r2SCAN gives the Fe-Co-Ga compound FeCo14Ga (No. 65) a gallium 4p occupation number per atom of 2.9 and a barycentre of the filled part of the Ga 4p band referenced to the Fermi energy of -4.51 eV.